DFT results

At the GGA-PBEsol level, KNbF6 (potassium hexafluoroniobate(V)) [P42/mcm] shows a density of 3.026 g/cm³, a mean distance to the nearest neighbour of 1.993 Å, a lattice constant a of 5.261 Å, a lattice constant c of 9.754 Å and a mean distance from the Nb site to its 6 nearest neighbours of 1.905 Å. At the GGA-PBE level, NiFe5Pt2 [Cmmm] shows a density of 11.73 g/cm³, a mean distance to the nearest neighbour of 2.605 Å, a lattice constant a of 7.336 Å, a lattice constant b of 7.547 Å, a lattice constant c of 3.723 Å and a mean distance from the Ni site to its 12 nearest neighbours of 2.621 Å.